Computed values

bare RuAl(110), ordered monolayer of the carboxylic acid C3H6O2 (R-COOH → RCOO* + ½ H2, R = ethyl), 5.32 molecules per nm², 2 per cell by BEEF-vdW on rev-vdW-DF2 geometries (remark: this kind of calculation missed its lab check; r2SCAN+rVV10's magnetism here may be an artefact; such changes were mostly too negative) → ΔΦ -1.38 eV
Al(N(CH3)2)2(dmap) adsorbed on Al-terminated Ni2Al3(10-11), dmap: 1-dimethylamino-2-propoxide by rev-vdW-DF2 → ΔZPE_ads 0.05 eV, ΔWF on adsorption, 1.93 nm² per adsorbate -0.75 eV, upper end of the adsorbate's harmonic vibrational spectrum 3039 cm⁻¹
CH adsorbed on Ni-terminated δ-Ni2Si(100) (axes b < a < c) precovered with 15.3 Si per nm², 1.05 nm² cell by optB88-vdW//rev-vdW-DF2 (remark: the same calculation in rev-vdW-DF2 missed its lab check on clean surfaces) → formation energy relative to CH4(g) and H2(g) 0.42 eV, ΔE_ads relative to the clean surface (positive = weaker adsorption) -1.14 eV
amorphous indium gallium oxide with an atomic In:Ga ratio of 2:1, O atom (bonded to 2 In and 1 Ga; 2.53 Å from the defect) at an O vacancy with one H 2.6 Å away (charge -1; as H on metal; the missing O was bonded to 3 In and 1 Ga; the metals nearest to the vacant site are In at 1.7 Å, Ga at 2.2 Å, In at 2.2 Å, Ga at 2.5 Å and Ga at 3.5 Å) by HSE06 on r²SCAN geometries (remark: such values missed their lab check; a learned potential made the glass; metals trap two of the electrons, and in HSE06 such forms are almost never as stable as charge +1) → oxygen-17 quadrupolar coupling C_Q 5.91 MHz
amorphous indium zinc oxide with an atomic In:Zn ratio of 1:2, O atom (bonded to 3 In and 1 Zn; 2.80 Å from the defect) at an O vacancy with two H 4.1 and 4.2 Å away (charge 0; as two H on metals; the missing O was bonded to 4 In; the metals nearest to the vacant site are In at 2.3 Å, In at 2.6 Å, In at 2.6 Å, In at 2.8 Å and Zn at 3.0 Å) by r2SCAN (remark: such values missed their lab check; a learned potential made the glass) → oxygen-17 quadrupolar coupling C_Q 2.35 MHz, electric field gradient asymmetry parameter 0.44
Cd1 Te1, Au in an interstitial position by r²SCAN+rVV10 with HSE06 band edges (remark: a lower state may be missing) → q_max (stable charge states) 1 e, minimum stable charge state 0.00 e
orthorhombic Sb2Se3 in No. 62, K in an interstitial position, chemical potentials referenced to the elemental phases by r²SCAN+rVV10 with HSE06 band edges (remark: a lower state may be missing; not converged with the cell's size; not checked against measurements) → formation energy with the Fermi level at midgap -1.20 eV, defect charge state q (EF at midgap) 1 e
Mg1 Se4 Zn3 in No. 215, Mg-site Pd, ordered alloy by DD-RSH-CAM → photoluminescence linewidth at 300 K for recombination of a valence-band hole with the defect in charge state -1 0.32 eV
amorphous Ga-Zn oxide (Ga:Zn = 5:1), Ga atom (neighbours O at 1.83, 1.84, 1.86 and 1.87 Å; nearest metal Ga at 2.88 Å; 2.1 Å from the defect) at an O vacancy (charge +2; the missing O was bonded to 4 Ga; nearest metals Ga at 2.0 Å, Ga at 2.1 Å, Ga at 2.3 Å, Ga at 2.4 Å and Ga at 3.6 Å) by r2SCAN (remark: such values missed their lab check; a learned potential made the glass) → ⁷¹Ga NMR quadrupolar coupling parameter C_Q 15.3 MHz, electric field gradient asymmetry parameter 0.72
reaction Al(N(CH3)2)2(dmap)* → Al(N(CH3)2)(dmap)* + N(CH3)2* on Al/Cu-terminated η2-CuAl(001) (axes b < c < a), dmap: 1-dimethylamino-2-propoxide by optB88-vdW//rev-vdW-DF2 (remark: this method puts whole depositions too far uphill) → reaction energy for separately adsorbed reactants and products 0.05 eV
N1 Ti1 in No. 225, atomic oxygen adsorbed on the (100) surface, unreconstructed, with the step along [010], on the vicinal (501) surface with terraces 10.5 Å wide, one O per 8.4 Å of step, with O at the step, bonded to 1 N of the step's foot, 1 Ti of the terrace and 1 Ti of the step's foot by PBEsol (remark: not checked against measurements; on a coarse k-mesh; may be a saddle) → site energy referenced to the most favourable position at the step 3.34 eV
polar tetragonal (P4mm) BaTiO3(001) slab between the (001) faces of two short-circuited platinum electrodes, 17 cation monolayers, BaO terminal planes, fcc Pt electrodes at the film's in-plane lattice, atomically sharp monodomain model, top-interface terminating cations all swapped for Pb by PBEsol with a finer k-mesh on r²SCAN+rVV10 geometries (remark: not checked against measurements) → energy difference between polarization states (up minus down) 0.35 J m⁻²
ferroelectric LiNbO3 in R3c, interstitial Pd by r²SCAN with HSE06 band edges (remark: a lower state may be missing; a further charge may be stable; the guest may have taken a host atom's site) → q_max (stable charge states) 4 e, minimum stable charge state 0.00 e
HfSiO4 in I41/amd, F on O's site next to interstitial H, charge +1, spin 1/2, about C1 symmetry, nucleus: H with 2 O at 1.82 to 2.06 Å, 1 Si at 1.98 Å and 1 F at 2.01 Å, part of the defect and with the most spin by HSE06 (remark: this charge is never the stable one) → ¹H isotropic hyperfine coupling constant 1224 MHz, T(¹H) (A∥ = A_iso + 2T) 4.96 MHz, net spin within the atom's Voronoi cell 0.634 electrons, site-projected net spin of s character (PAW sphere) 0.322 electrons, p-projected spin magnetization within the atom's PAW sphere 0.002 electrons
zinc-blende AlP in F-43m, Zn on Al's site, charge -1 by r²SCAN + T-matrix (remark: not checked against measurements; the defect's scattering is probably a little low; a charged defect's resonance can depend on the cell's size) → minimum resonant phonon-scattering frequency, sharp or broad, from the phase shifts δ(ω) 3.1 THz
m-HfO2, Hf-site Mg paired with an O vacancy, 4-coordinate O site, mean O–Hf bond length 2.20 Å, spin-only moments 1 μB (charge -1) and 0 μB (charge -2), charge -1 in a higher-lying local minimum by DD-r²SCAN (remark: such values missed their lab check) → vertical emission energy for recombination of a conduction band electron with the defect in charge state -1 0.73 eV, E_opt (vertical), electron photoionization to the conduction band from charge -2 2.78 eV
Al3 Os2 in No. 139, free-standing (001) slab, 2.12 nm thick,, 15 atomic planes, both surfaces ending in Al 1.26 Å above the adjacent Os plane as cut by RPBE on rescaled r²SCAN geometries → N(EF) 0.284 states/(eV atom)
C_O + H near the interface of amorphous HfO2 on amorphous InGaZn4O7, 0.2 Å into the a-HfO2 from interface 1 by HSE06 (remark: one site in one model; the passivant doesn't stay bonded at the defect; this method missed its lab check) → isotropic C-13 hyperfine parameter of the atom with the largest spin population, charge +2 86.3 MHz
amorphous In-Ga-Zn oxide (In:Ga:Zn = 1:4:1), O atom (bonded to 2 Ga and 1 Zn; 3.28 Å from the defect) at an O vacancy (charge +2; the missing O was bonded to 2 Ga and 1 Zn; nearest metals Zn at 2.0 Å, Ga at 2.4 Å, Ga at 3.0 Å, Zn at 3.5 Å and In at 3.6 Å) by LAK on r²SCAN geometries (remark: such values missed their lab check; a learned potential made the glass) → oxygen-17 quadrupolar coupling C_Q 5.80 MHz
Ni at the coincidence interface of Cu(111) with O-terminated α-quartz SiO2(0001), substituting for Cu 1.1 Å from the interface plane, one solute atom per 0.66 nm², matched at 4:1 surface cells, rotated by 0°, SiO2 strained by 2.8% and 2.8% by r2SCAN (remark: not checked against measurements; an idealized interface, with no sites tried inside the SiO2) → ΔE_seg (bulk Cu substitutional reference, negative = exothermic segregation) 0.09 eV
cluster of 2 Zn atoms on Ag(111), most stable structure located, not reacted with the substrate by PBEsol (remark: the same calculation in r2SCAN+rVV10 missed its lab check) → energy released per atom when isolated adatoms aggregate into the cluster (positive if exothermic) 0.02 eV, ΔE for detaching one adatom to infinite separation on the surface 0.04 eV, E_form per atom (vs. bulk metal) 0.46 eV, average binding energy per atom of the supported cluster, free-atom reference (positive = bound) 1.13 eV
dehydrated amorphous SiO2 surface exposing strained silicon atoms and bearing 1.4 free OH groups per square nanometer, Si atom (bonded to 3 O and C) of intact adsorbed (3-aminopropyl)triethoxysilane, at a coverage of 0.69/nm² by r²SCAN+rVV10 (remark: one small patch, and a learned potential made the glass; the surface is metastable, as it has a lower form) → smallest bonded Si–O distance 1.63 Å, maximum bond distance r_max(Si–O) 1.65 Å, internuclear distance of the silicon-carbon bond 1.84 Å, height h above the top non-H atom of the adsorbate-free slab 1.1 Å
Ga1 N1, Ga-site B paired with Ga-site Fe, charge 0, spin 5/2, about C1 symmetry, nucleus: B with 4 N at 1.65 to 1.68 Å, part of the defect, 3.12 Å from the atom with the most spin by DD-PBE0 on HSE06 geometries → ¹¹B Fermi contact term A_iso 1.13 MHz, A_dip(¹¹B) (A∥ = A_iso + 2A_dip) 0.83 MHz, CQ(¹¹B) 0.13 MHz, net spin within the atom's Voronoi cell 0.010 electrons
Cl2* on bixbyite Y2O3(111) fluorinated with 3.1 bridging F per nm², coverage 0.52 per nm², reacted: split into Cl (on Y) and Cl (on O), 1 Cl-Cl bond opened by ωB97M-V//r²SCAN+rVV10 (remark: not checked against measurements; other products may be lower) → energy of reactive adsorption from the gas phase, negative for exothermic adsorption -2.16 eV
the reaction O3* → O2* + O* on Ir(211) precovered with 1.8 CH2CHCH2 per nm², 1.09 nm² cell by harmonic transition-state theory on rev-vdW-DF2 (remark: this method missed its lab check on clean surfaces' barriers; no saddle, as the path falls straight to the products) → log10 of the reverse rate constant in s⁻¹ at 300 °C, per site at unit coverages -11.1, log10(sr) at 300 °C, with sr the reactive sticking coefficient without blocking by the layer 0.0
FeCl2 surface with (10-14) orientation, reaction Fe(CO)* + CO(g) → Fe(CO)2* at a top Fe atom (originally bonded to 5 Cl), surface area of 1.50 nm² per cell by rev-vdW-DF2//r²SCAN+rVV10 (remark: not checked against measurements; another spin state is close in energy; its electronic state is in doubt) → reaction energy of the ligand uptake step -0.95 eV
electron ionization of gaseous NbCl5(C2H4) with neutral loss of NbCl5 to leave C2H4⁺ and 2 free electrons by ωB97M-V//ωB97X-D3(BJ) (remark: not checked against measurements) → 0 K thermochemical threshold energy 10.49 eV
bare MgO(100), surface Mg atom (bonded to 5 O, and to Al of the adsorbate; 0.1 Å below the adsorbate-free surface's top heavy atom; one of 2 alike) beside the adsorbed product of the step AlMe3 → AlMe2* + Me*, coverage 0.71 per nm² by r²SCAN ΔSCF on r²SCAN+rVV10 geometries (remark: its lab check passed, but had no case like this; its calibration, in a metal, may not carry over; the product may have lower forms) → Mg 2p3/2 BE (vs. E_vac of the adsorbate-free surface, one-point calibration to experiment) 53.59 eV
gaseous GaMe2(OSiH3), name: dimethyl(siloxo)gallium by binary-encounter-Bethe (BEB) theory on G0W0 levels//ωB97X-D3(BJ) (remark: this method missed its lab check) → peak electron-impact TICS 15.3 Å²
RhCl(CO)2* ⟶ Rh(CO)2* + Cl* on a 20.2 nm⁻² Rh-precovered, Si-terminated RhSi(011) surface (MnP type, b < a < c), in-plane cell area 1.58 nm² by optB88-vdW//rev-vdW-DF2 (remark: the same calculation in rev-vdW-DF2 missed its lab check on clean surfaces' barriers; the surface itself rearranges; the clean surface's value is doubtful) → difference in gas-referenced transition-state energy between the covered and clean surfaces (covered − clean) -1.39 eV
4H-SiC(0001), with one OH on each top Si atom, ordered monolayer of the silanetriol C4H12O3Si (O-H* + R-Si(OH)3 → O-Si(OH)2R* + H2O, R = butyl), surface density 4.07 molecules per nm², 1 in each cell by BEEF-vdW on rev-vdW-DF2 geometries (remark: this kind of calculation missed its lab check; on the hexagonally stacked one of this polytype's two terraces; such changes were mostly too negative; the silanes aren't cross-linked; the uncoated slab has two close forms, which differ in work function) → work function change upon coating (vacuum level shift, no band bending) 0.82 eV
the reaction Zr(cyclo[CCHCHCHCH])CpCl2* → ZrCpCl2* + cyclo[CCHCHCHCH]* on Al-terminated D023-ZrAl3(110) by rev-vdW-DF2 (remark: this method puts whole depositions too far uphill) → reaction energy for separately adsorbed reactants and products -0.03 eV